Simulation summary

Within HSE06+D3, Rb$_{5}$AsSe$_{4}$ (#4) is found to have a net magnetic moment of 0.00 μB per atom.

Within r2SCAN, the thulium rhodium germanide Tm$_{3}$Rh$_{2}$Ge$_{2}$ (#57) is found to have a volume of 19.6 Å³ per atom.

Within r2SCAN, the (201) surface of InGaN2 (P-4m2) (remark: may be polar) is found to have a surface energy of 1.77 J/m².

ScI4 (P-1) was studied in vdW-DF-cx, where its net magnetic moment equals 0.00 μB per atom.

Within r2SCAN, the Cu-Ag-Sn compound CuAg$_{14}$Sn (#47) is found to have a formation energy of 0.04 eV per atom.

The (211) surface of scandium gallium silicide Sc$_{2}$GaSi$_{2}$ (#127) was studied in r2SCAN, where its work function equals 4.11 eV.

Within HSE06, the zinc zirconium nitride ZnZrN$_{2}$ (#33) (non-spin-polarized) is found to have a calculated least direct gap of 4.12 eV and a density of 5.64 g/cm³.

AgCuTa2O6 (C2/m) was studied in HSE06, where its calculated band gap equals 3.47 eV.

Sr$_{2}$LaVO$_{3}$N$_{2}$ (#14) was studied in HSE06, where its calculated least direct gap equals 3.37 eV.

BaSr2VO5 (I4/mcm) was studied in r2SCAN, where its formation energy equals -3.00 eV per atom.

Ba4Ga2O7 (P21/c) was studied in r2SCAN, where its net magnetic moment equals 0.00 μB per atom.

BiTaO4 (P2/c) was studied in r2SCAN, where its shear modulus equals 58 GPa and its Young's modulus equals 151 GPa.